First-principles data

According to r2SCAN+rVV10, the ligand transfer F* + Zn(acac)2 → acac* + ZnF(acac), which hands acac to a top Si atom (originally bonded to 3 O and 1 F) on α-cristobalite SiO₂(101) with an F coverage of 4.9 nm⁻² (cell area 1.63 nm²) has a ZPE correction to E_ads before reaction of 0 eV and a zero-point contribution to the reaction energy with reactants and products both at infinite separation of -0.01 eV.
At the BEEF-vdW on rev-vdW-DF2 geometries level, an ordered monolayer of the alkyne C8H6 (Si-H* + R-C≡CH → Si-CH=CHR*, R = phenyl) on H-passivated Si(110) surface with one H per top-layer Si (remark: not checked against measurements; a small difference, which magnifies errors) shows an incremental reaction energy per added molecule (3.19 → 4.79 nm⁻², negative if exothermic) of -1.9 eV.
According to DD-r2SCAN, Sn on In's site next to a vacancy of O in bixbyite In2O3 (Ia-3) (on the In site with 6 O neighbours at a mean 2.19 Å, net spin 0 μB at charge +3 and 1 μB at charge +2) (remark: one charge is never the lowest (negative U); the pair isn't bound at some charges; the host also self-traps holes; such barriers missed their lab check, and real ones can be far lower) has a height of the crossing point above the initial-state minimum in the configuration coordinate diagram, hole capture at q = +2 of 1.05 eV.
At the PBE0-D3(BJ)//ωB97X-D3(BJ) level, the gas-phase dissociative ionization e⁻ + ScCp2H → ScCp2⁺ + H + 2 e⁻ (remark: not checked against measurements) shows a thermochemical reaction threshold ΔE(0 K) of 7.88 eV.
According to r2SCAN on r2SCAN+rVV10 geometries, an O atom (bonded to C and Si; O-C 1.44 Å, O-Si 1.61 Å; one of 2 alike) of intact adsorbed Si(OEt)4 on bare Al(111) (coverage 0.91 per nm²) (remark: the hole is probably overscreened in this small cell) has a final-state Bader charge of O, including the core-hole charge of -0.80 e and a Bader electrons gained by the adsorbate upon core-hole creation (overestimates the charge transfer) of 0.38.
At the r2SCAN on HSE06 geometries level, a Sc-on-Hf substitution in HfSiO₄ (I4₁/amd) (charge state 0, total spin 1/2, approximate point group C1) (remark: a lower, rearranged state exists) shows a sum of Hf atomic spin populations of -0.02 electrons, a sum of O atomic spin populations of 1.04 electrons, a sum of Sc atomic spin populations of 0.00 electrons and a sum of Si atomic spin populations of -0.02 electrons.
At the r2SCAN+rVV10 level, PH₃ on an otherwise clean Cu(110) surface (intact molecule, surface coverage 0.93 nm^-2) shows a shortest P_ads–Cu_surf bond distance of 2.20 Å, a shortest H_ads–Cu_surf bond distance of 1.83 Å and a maximum change in P–H bond length upon adsorption of 0.059 Å.
According to transition-state theory on r2SCAN+rVV10, the reaction Nb-O + NH3 → Nb-NH2 + H-O of one molecule with one Nb-O bond in Nb₂O₅ in the amorphous state (for one representative 2 Å Nb–O bond, attacked Nb coordinated by 6 O, leaving O by 2 Nb, Nb–O–Nb angle 148°) (remark: not checked against measurements; a learned potential made the glass; other bonds change too; the search is unsure in glasses with a metal; includes the molecule's move from another atom, where it may react more easily; the attacked bond doesn't fully break; no tunnelling or back reaction) has a decadic logarithm of the rate coefficient in s⁻¹ for a molecule in the site neighbouring the bond at 400 °C of -4.4 and a decadic logarithm of the rate coefficient in s⁻¹ for a molecule in the site neighbouring the bond at 900 °C of 2.8.
At the HSE level, a Sn-on-Te substitution in rhombohedral Bi₂Te₃ (R-3m) (Wyckoff position 6c, coordinated by 3 Bi and 2 Te at 3.36 Å on average) (remark: a charge may not be stable; unreliable, as a larger cell changes the relaxation energy greatly; this method missed its lab check on levels) shows a dFC (hole capture, initial charge state -1) of 0.42 eV and a mean phonon energy Eph for capture of a hole by the -1 charge state of 6 meV.
At the r²SCAN level, a Ga atom (neighbours O at 1.83, 1.86 and 1.88 Å; H at 1.61 Å; nearest metal Ga at 3.05 Å; 1.61 Å from the defect) at an O vacancy holding two H (charge 0; as two H on metals; the missing O was bonded to 1 Ga and 2 Zn; nearest metals Ga at 1.9 Å, Zn at 1.9 Å, Zn at 2.1 Å, Zn at 3.1 Å and Ga at 3.3 Å) in amorphous In-Ga-Zn-O (In:Ga:Zn = 1:1:2) (remark: not checked against measurements; a learned potential made the glass; with the core hole its sign may differ) shows an initial-state Ga 1s core-level binding energy shift relative to the Ga average in the defect-free film of 0.36 eV and a Ga 1s BE shift (initial state only, same atom, defective minus pristine) of 0.47 eV.
According to PBEsol on r2SCAN+rVV10 geometries, a free-standing (001) film of 6 cation layers cut from polar orthorhombic (Pca21) ZrO2 (polar axis c, 1×2 cell, with 2 × (OH⁻ added on the positive face and H⁺ added on the negative face), doped with 1 N for O and 1 F for O per 53 Å² cell, dopants in the outermost cation layer at the polarization's negative face) (remark: not checked against measurements) has a solution energy of N taking up HF and NH₃ and giving off H₂O of 0.077 eV per N.
At the r²SCAN level, InGaZnO₄ (R3m) containing 1.4×10²¹ cm⁻³ of Ce_In defects (11.1% of In sites) (gallium and zinc occupying different crystal layers, neutral dopant superlattice, r2SCAN cell parameters of the undoped host, SOC excluded) (remark: not checked against measurements; one dopant per cell can't show mixed charge states; dopant states pin the Fermi level, so the carrier count is an estimate) shows a ratio of free-electron concentration to dopant concentration of 0.34.
At the r2SCAN+rVV10//rev-vdW-DF2 level, the reaction HCOOH* → CHOH* + O* on Ir(111) precovered with 1.9 hfac per nm² (1.61 nm² cell, hfac: hexafluoroacetylacetonate) (remark: the same calculation in rev-vdW-DF2 missed its lab check on clean surfaces' barriers; the clean surface's cell may differ in width) shows a change in apparent activation energy relative to the clean surface, both measured from the gas phase of -0.10 eV.
At the optB88-vdW//rev-vdW-DF2 level, the elementary step Zr(CH₃)Br₃* → ZrBr₃* + CH₃* on the Al-terminated D0₂₃-ZrAl₃(110) slab (remark: this method puts whole depositions too far uphill) shows a ΔE of reaction with adsorbates at infinite separation of 0.40 eV.
At the harmonic transition-state theory on rev-vdW-DF2 level, RuCl₂(CO)₃(a) → RuCl(CO)₃(a) + Cl(a) on the Ru(0001) surface with a preadsorbed chlorine density of 3.9 atoms/nm² (A = 1.02 nm²) (remark: this method missed its lab check on clean surfaces' barriers; the layer rearranges into a higher form than its reference, and a lower one may exist; may be too fast, as any rise to the separated fragments isn't counted) shows a log10(kf/s⁻¹) at 200 °C of 10.5, a log10(kf/s⁻¹) at 300 °C of 10.8 and a log10(kf/s⁻¹) at 400 °C of 11.0.
At the HSE06 ΔSCF on r2SCAN+rVV10 geometries level, a Cl atom (in Cl3Zr; bonded to Zr; accepting an H bond from O; one of 3 alike) of the adsorbed product of the step O-H* + ZrCl4 → O-ZrCl3* + HCl on hydroxylated anatase TiO2(001), with 4.7 terminal OH per nm² (coverage 0.78 per nm²) (remark: its lab check passed, but had no case like this; the real surface's full reconstruction is left out; the product may have lower forms) shows a Cl 2p3/2 core-level binding energy (CLBE, from the surface's pre-adsorption vacuum level, aligned to one measured peak) of 204.18 eV.